First-principles data

r2SCAN+rVV10 run on Pca2_1 Hf₀.₅Zr₀.₅O₂ (111) slab in vacuum (4 cation layers), polar axis c, Hf and Zr in alternate planes, with 4 H2O taken up on each face and 1 × (H⁺ taken off on the positive face and H⁺ added on the negative face) per 45 Å² cell (remark: not checked against measurements; some molecules are loosely bound and turn easily; sensitive to the arrangement of H) finished: vacuum level offset ΔE_vac (positive polar face minus negative polar face) = 0.61 eV, change in ionization potential relative to the bare film (from the bulk VBM, averaged over both surfaces) = -1.68 eV